Simulation summary

Calculations on HgCdAsI (P2/m, monoclinic) with r2SCAN+rVV10 yield an energy of formation of -0.3 eV per atom.
With r2SCAN, we obtain for Lu2Ni9Zn8 (R-3m) an energy of formation of -0.3 eV per atom.
Calculations on HfTi2Cr3Ge3 (Pnma, orthorhombic) with r2SCAN yield an energy of formation of -0.5 eV per atom.
With r2SCAN, we obtain for GdIr2B2 (Fddd, orthorhombic) an energy of formation of -0.8 eV per atom.
Calculations on NbSCl3 (C2/c, monoclinic) with r2SCAN+rVV10 yield an energy of formation of -1.4 eV per atom.
Calculations on HgSe (mercury(II) selenide) (P4/nmm, tetragonal) with PBE yield an energy of formation of 0.0 eV per atom. Experimentally, HgSe (cubic, F-43m) has a formation enthalpy of -59 kJ/mol.
With r2SCAN, we obtain for K2CO3 (pearl ash) (P-62m, hexagonal) an energy of formation of -1.9 eV per atom. As measured, K2CO3 (P21/c) has a formation enthalpy of -1150.2 kJ/mol, or -1.9868 eV/atom (powder, 298.15 K, solution calorimetry).
Calculations on SrNi3O6 (R-3c, rhombohedral) with r2SCAN+U yield an energy of formation of -1.4 eV per atom.